Hf3S5Se (Cm) by PBE+D3(BJ) (remark: doubtful) → electron effective mass 0.53 m_e
Bi3SbTe6 (Cm), sheet, 1 layer by hybrid DFT (HSE06) → calculated smallest direct gap 1.547 eV
cubic AlFe3H (Pm-3m, cubic), cadmium-for-aluminum substitution, doped with 25% cadmium by WC → density of states within about 0.4 eV of the Fermi level 0.682 states/eV per atom, spin polarisation near the Fermi level -63.38 %, net spin moment of the cell 25.29 μB, largest spin moment on one atom 2.168 μB
monoclinic ordered Si0.5Ge0.5 (Cm, monoclinic) by DFT (PBE) → lattice constant a 13.16 Å, lattice constant b 3.969 Å, lattice constant c 9.714 Å
monoclinic ordered In0.75Ga0.25Se (P21/m, monoclinic) by PET-OMat-S+D3(BJ) (machine-learned potential) → bulk modulus 29 GPa
half-Heusler BiNiY, selenium-for-bismuth substitution, 1 of 8 replaced by DFT (PBEsol) → lattice constant a 6.357 Å, mean distance from the doped site to its 4 nearest neighbours 2.741 Å, change in volume per atom -1.468 %
MgCu2-type Al2Sr by DFT-LDA → density of states within about 0.4 eV of the Fermi level 0.501 states/eV per atom
trigonal N2NbTi(11-20) surface (P3m1, trigonal), 6.4 Å thick by DFT (PBE) → surface energy 1.3 J/m2
CrI3, sheet by revPBE → ionization potential 5.8 eV
monoclinic H6HfTi3Zr2 (Pm, monoclinic) by DFT (PBEsol) → calculated band gap 0.0 eV
L12 Pt3Pb (Pm-3m), Al substituting for Pb, 1 in 8 by DFT (PBEsol) → substitution energy -2.5 eV
rhombohedral AsGaInN(11-20) surface (R3m, rhombohedral), 7.4 Å thick by DFT (r2SCAN) (remark: doubtful: it includes the strain energy of another functional's geometry) → surface energy 0.0 J/m2
cubic Fe3Si(111) surface (Pm-3m, cubic), 6.2 Å thick by DFT (PBE) → largest spin moment on one atom 2.233 μB
merenskyite (PdTe2), (11-20) slab, 4.0 Å thick by DFT (PBEsol) → mean distance to the nearest neighbour 2.560 Å, distance between the film's outermost nuclei 1.814 Å, shortest distance between two atoms 2.560 Å
tetragonal ordered Sc0.75In0.25N (I4/mmm, tetragonal) by DFT (PBE) → calculated widest gap near the Fermi level 0.582 eV, calculated gap between filled and empty levels 0.582 eV
monoclinic Ag2Al3Co2(010) surface (Cm, monoclinic), 4.3 Å thick by PW91 → density of states within about 0.2 eV of the Fermi level 1.550 states/eV per atom